DFT results

Compound; Space group; Case; Functional; Result; experimental value
NbNaCl6; -; freestanding sheet, biaxial in-plane strain ε = -3%; PBEsol; lowest optical phonon frequency at Γ (imaginary shown as negative) 18.28 1/cm; -
α-Ti; P63/mmc; -; PBEsol; lowest optical phonon frequency at Γ (imaginary shown as negative) 126.7 1/cm; -
tetragonal GaInPSb; I-4m2; -; PBE; energy per atom referenced to the Pmm2 atomic arrangement 5.760 meV atom⁻¹; -
Cu5S2Se2Te; R3m; -; PBE; formation energy from the elements -0.1 eV atom⁻¹; -
tetragonal ordered Sn0.1Si0.9; I-4; -; PBE; "shear sound speed (polycrystalline) 4.453 km/s; Debye characteristic temperature from elastic data 526.0 K"; -
monoclinic SnMnLa2O6; C2/m; -; PET-OMat-S (machine-learned potential); volume 14 Å^3/atom; -
cubic Ag3LiCl4; P-43m; under biaxial strain of -2% in the (001) plane; PBE; volume 26 Å^3/atom; -
C15 Al2Sc; Fd-3m; -; PBEsol; volume 18 Å^3/atom; -
cubic perovskite SnSrO3; -; -; PBE; "a-axis lattice constant 4.112 Å; mass per unit volume 6.074 g cm⁻³; average nearest-neighbor distance 2.226 Å; min. NN distance for Sn 2.056 Å"; SnSrO3 (orthorhombic, Pnma): density 6.56 g/cm³ (powder, X-ray density)
CsRb4Fe3O6; I-42d; -; PBE+U; volume 21 Å^3/atom; -
InGa3N3Sb; P3m1; -; rVV10; volume 17 Å^3/atom; -
cubic Cr3Ge; Pm-3n; +2% biaxial strain parallel to (001), zero out-of-plane strain; PBE; calculated Eg 0.0 eV; unstrained Cr3Ge (A15, Pm-3n): band gap 0 eV (a metal, no gap)
tetragonal ordered GeSe0.5Te0.5; P4/mmm; external pressure of 1.5 GPa; LDA; volume 23 Å^3/atom; -
tetragonal CoCrAs; P4/nmm; under biaxial strain of +1.5% in the (001) plane; PET-OMat-S (machine-learned potential); "strain energy per atom 1.857 meV atom⁻¹; mean in-plane stress (negative in compression) 1.512 GPa"; -
trigonal InCu2GaO4; P-3m1; -; PBE; lowest optical phonon frequency at Γ (imaginary shown as negative) 44.01 1/cm; -
orthorhombic Sn2HfGeO8; Pmmm; +1.6% biaxial strain parallel to (100), zero out-of-plane strain; PBEsol; "average nearest-neighbor distance 2.027 Å; shortest bond length from Ge to its first coordination sphere 1.990 Å; first-shell Ge bond distance (max.) 1.990 Å"; -